Computed values

PET-MAD, in a cluster expansion on structures that the potential relaxed and DFT didn't gives ZrPtGe (zirconium platinum germanide) [F-43m] (pair: Ge Zr) (remark: or higher) an order–disorder T_c (MLIP cluster expansion) of 4000 K and a temperature at which the structure becomes fully disordered in a cluster expansion trained on machine-learning potential energies of 4000 K.

PET-OMATPES, in a cluster expansion on structures that the potential relaxed and DFT didn't gives zirconium nickel stannide half-Heusler (pair: Sn Zr) (remark: or higher) an order–disorder T_c (MLIP cluster expansion) of 4000 K and a temperature at which the structure becomes fully disordered in a cluster expansion trained on machine-learning potential energies of 4000 K.